- Si dangling bond (backed by two C and one N) with P substituted for the Si, near the interface of nitrided SiO$_2$ on 4H-SiC(11$\bar{2}$0), 0.7 Å deep in the 4H-SiC, measured from interface 2: HISS (remark: one site in one model; shallow levels aren't counted) most stable defect charge state at the valence-band edge of 4H-SiC 1 e, q at EF = E_CBM (4H-SiC) 0.00 e